{"compound": "In₃AuO₆ (indium gold oxide)", "space_group": "P1̄", "system": "under an applied pressure of 2 GPa", "method": "HSE06 hybrid DFT", "onset of strong absorption (10 per μm) [eV]": 3.679, "reflectance at 589 nm [%]": 15.45, "refractive index at 589 nm": 2.295, "extinction coefficient at 589 nm": 0.000, "refractive index at 193 nm": 1.786, "extinction coefficient at 193 nm": 0.824}
{"compound": "HfOI₂", "space_group": "R3m", "system": "under an applied pressure of 1.5 GPa", "method": "PBE0", "onset of strong absorption (10 per μm) [eV]": 3.961, "reflectance at 589 nm [%]": 21.25, "refractive index at 589 nm": 2.710, "extinction coefficient at 589 nm": 0.000, "refractive index at 193 nm": 2.066, "extinction coefficient at 193 nm": 1.375}
{"compound": "HfZrSi₂C₄", "space_group": "P3m1", "system": "biaxially strained by +4.5% in the (0001) plane", "method": "HSE06 hybrid DFT", "onset of strong absorption (10 per μm) [eV]": 1.903, "reflectance at 589 nm [%]": 38.90, "refractive index at 589 nm": 3.834, "extinction coefficient at 589 nm": 1.315, "refractive index at 193 nm": 2.624, "extinction coefficient at 193 nm": 2.590}
{"compound": "MgCd3SeTe3", "space_group": "P3m1", "system": "-3.6% biaxial strain in the (0001) plane, other dimensions held", "method": "GGA-PBEsol", "onset of strong absorption (10 per μm) [eV]": 2.601, "reflectance at 589 nm [%]": 27.00, "refractive index at 589 nm": 3.135, "extinction coefficient at 589 nm": 0.284, "refractive index at 193 nm": 1.508, "extinction coefficient at 193 nm": 2.297}
{"compound": "Ga₅H₉ (gallium hydride)", "space_group": "I4mm", "system": "under an applied pressure of 0.5 GPa", "method": "rev-vdW-DF2", "onset of strong absorption (10 per μm) [eV]": 2.587, "reflectance at 589 nm [%]": 20.85, "refractive index at 589 nm": 2.680, "extinction coefficient at 589 nm": 0.022, "refractive index at 193 nm": 1.828, "extinction coefficient at 193 nm": 1.562}
{"compound": "calcite-type YbBO₃", "method": "TASK", "onset of strong absorption (10 per μm) [eV]": 8.426, "reflectance at 589 nm [%]": 6.361, "refractive index at 589 nm": 1.675, "extinction coefficient at 589 nm": 0.000, "refractive index at 193 nm": 1.844, "extinction coefficient at 193 nm": 0.000, "expt.": "YbBO3 (phase not stated): refractive index 1.812 (at 589 nm, middle principal value)"}
{"compound": "MgCdTe₂ (magnesium cadmium telluride)", "space_group": "Amm2", "method": "HSE06 hybrid DFT", "onset of strong absorption (10 per μm) [eV]": 3.259, "reflectance at 589 nm [%]": 20.01, "refractive index at 589 nm": 2.619, "extinction coefficient at 589 nm": 0.002, "refractive index at 193 nm": 2.349, "extinction coefficient at 193 nm": 2.179}
{"compound": "Cs4NaLiB2P4", "space_group": "Cm", "method": "v2-sregTM", "onset of strong absorption (10 per μm) [eV]": 2.228, "reflectance at 589 nm [%]": 27.39, "refractive index at 589 nm": 3.188, "extinction coefficient at 589 nm": 0.159, "refractive index at 193 nm": 1.697, "extinction coefficient at 193 nm": 1.159}
{"compound": "alpha-quartz SiO2", "space_group": "P3221", "method": "LAK", "onset of strong absorption (10 per μm) [eV]": 8.406, "reflectance at 589 nm [%]": 4.486, "refractive index at 589 nm": 1.537, "extinction coefficient at 589 nm": 0.000, "refractive index at 193 nm": 1.661, "extinction coefficient at 193 nm": 0.000, "expt.": "refractive index 1.544 (quartz, optical frequencies)"}
{"compound": "BiTaS4", "space_group": "Pnna", "method": "HSEsol", "onset of strong absorption (10 per μm) [eV]": 1.390, "reflectance at 589 nm [%]": 51.09, "refractive index at 589 nm": 4.702, "extinction coefficient at 589 nm": 2.438, "refractive index at 193 nm": 1.636, "extinction coefficient at 193 nm": 1.773}
{"compound": "LiICl2", "space_group": "P63/mmc", "method": "TASK", "onset of strong absorption (10 per μm) [eV]": 4.129, "reflectance at 589 nm [%]": 10.57, "refractive index at 589 nm": 1.963, "extinction coefficient at 589 nm": 0.006, "refractive index at 193 nm": 1.034, "extinction coefficient at 193 nm": 0.533}
{"compound": "Mg2Cd2S2TeSe", "space_group": "Pm", "method": "HSE06 hybrid DFT", "onset of strong absorption (10 per μm) [eV]": 3.918, "reflectance at 589 nm [%]": 16.05, "refractive index at 589 nm": 2.337, "extinction coefficient at 589 nm": 0.002, "refractive index at 193 nm": 2.335, "extinction coefficient at 193 nm": 1.399}
{"compound": "Cu₂InAlSe₄ (copper indium aluminum selenide)", "space_group": "Fmm2", "method": "HSE06 hybrid DFT", "onset of strong absorption (10 per μm) [eV]": 2.410, "reflectance at 589 nm [%]": 24.14, "refractive index at 589 nm": 2.907, "extinction coefficient at 589 nm": 0.255, "refractive index at 193 nm": 2.296, "extinction coefficient at 193 nm": 1.475}
{"compound": "Ca₂Si₃O₈", "space_group": "C2/m", "system": "biaxially strained by +0.5% in the (001) plane", "method": "GGA-PBEsol", "onset of strong absorption (10 per μm) [eV]": 6.175, "reflectance at 589 nm [%]": 9.141, "refractive index at 589 nm": 1.867, "extinction coefficient at 589 nm": 0.000, "refractive index at 193 nm": 2.216, "extinction coefficient at 193 nm": 0.181}
{"compound": "BaSiO₃", "space_group": "P2₁2₁2₁", "system": "under biaxial strain of +2.4% in the (001) plane, other dimensions fixed", "method": "SCAN0", "onset of strong absorption (10 per μm) [eV]": 8.255, "reflectance at 589 nm [%]": 5.503, "refractive index at 589 nm": 1.613, "extinction coefficient at 589 nm": 0.000, "refractive index at 193 nm": 1.767, "extinction coefficient at 193 nm": 0.000, "expt.": "unstrained BaSiO3 (P212121): refractive index 1.67"}
{"compound": "CaNbVO₆ (calcium niobium vanadium oxide)", "space_group": "Cm", "system": "sheared by +3% between the [010] and [100] axes", "method": "r2SCAN meta-GGA", "onset of strong absorption (10 per μm) [eV]": 3.067, "reflectance at 589 nm [%]": 17.09, "refractive index at 589 nm": 2.409, "extinction coefficient at 589 nm": 0.000, "refractive index at 193 nm": 2.033, "extinction coefficient at 193 nm": 1.259}